DFT results

Q: What does hybrid DFT (HSE06) give for the (100) surface plane of MoRh₂Co intermetallic (I4/mmm) (5.6 Å film) (remark: doubtful: it includes the strain energy of another functional's geometry)?
A: The γ_surf is 2.82 J/m^2.

Task: estimate the DFT (PBEsol) result for the (100) surface plane of rhodium antimonide (Rh₂Sb) (Pnma) (11.4 Å film).
Answer: γ_surf 1.43 J/m^2